First-principles data

gas-phase dissociative ionization e⁻ + MoOCl(NEtMe) → MoO(NEtMe)⁺ + Cl + 2 e⁻ | PBE0-D3(BJ)//ωB97X-D3(BJ) (remark: not checked against measurements; a ground state's spin is unsure) | thermodynamic threshold (T = 0 K) 11.52 eV
dissociative attachment of a free electron to NbOBr₂ (gas phase, products NbOBr⁻ and Br) | r²SCAN-D4//ωB97X-D3(BJ) (remark: not checked against measurements) | thermodynamic threshold (T = 0 K) 2.56 eV
gas-phase DI channel e⁻ + SnBrI → 2e⁻ + SnI⁺ + Br | CCSD(T)//ωB97X-D3(BJ) (remark: not checked against measurements) | thermodynamic threshold (T = 0 K) 10.21 eV
the gas-phase dissociative ionization e⁻ + Ti(OiPr)4 → Ti(OiPr)3⁺ + OiPr + 2 e⁻ | PBE0-D3(BJ)//ωB97X-D3(BJ) (remark: not checked against measurements) | thermodynamic threshold (T = 0 K) 10.29 eV